First-principles data

formula & symmetry & case & theory & remark & result \\
\hline
SiF2I adsorbed on Co/Si-terminated CoSi2(110) & - & - & optB88-vdW//rev-vdW-DF2 & the same calculation in rev-vdW-DF2 missed its lab check; some starts fell apart, so it may be short-lived & E$_{form}$ using HF, SiH$_{4}$, HI and H$_{2}$ gases as references -4.70 eV \\
CHCHCHC* → CHCHC* + CH* on Co/Si-terminated CoSi(100) & - & - & RPBE//rev-vdW-DF2 & not checked against measurements & reaction energy for separately adsorbed reactants and products 0.50 eV \\
O-precovered Ru(0001) (0.25 ML, hcp sites, 2×2) & - & surface Ru atom (bonded to O and 9 Ru, and to C of the adsorbate; 1.1 Å below the adsorbate-free surface's top heavy atom) beside reacted CF2 (split into CF (on Ru) and F (on Ru)), coverage 0.99 per nm² & RPBE ΔSCF on r²SCAN+rVV10 geometries & its lab check passed, but had no case like this; other products may be lower & Ru 3d5/2 binding energy (referenced to the Fermi level, calibrated to one measured line) 280.11 eV; ΔBE(Ru 3d5/2) vs. the substrate peak 0.11 eV \\
α-O$_{2}$Te & P4$_{1}$2$_{1}$2 & As incorporated on the Te sublattice (As$_\text{Te}$), in the growth that favours it most, with chemical potentials relative to the elements of -1.24 eV for As and -0.61 eV for Te & r²SCAN with HSE06 band edges & not checked against measurements & formation energy in the +1 charge state with the Fermi level at the valence band maximum -0.13 eV; formation energy in the -1 charge state with the Fermi level at the valence band maximum 2.65 eV; formation energy with the Fermi level at midgap 0.57 eV \\